[VASP (PBEsol, Makov-Payne)] VO3 (threefold site) adjacent to La in HfO2 with Δμ(O) = −2 eV: depth of the first electron = 1.32 eV, relaxation energy of the first electron = 0.913 eV, correlation energy U = 0.837 eV, binding energy = 1.05 eV
[VASP (PBEsol, Makov-Payne)] vacancy (CN = 4 site) neighboring Sn and Sc (ZrO2 host, Δμ(O) = −2 eV): depth of the first electron = 1.28 eV, relaxation energy of the first electron = 1.38 eV, correlation energy U = -0.605 eV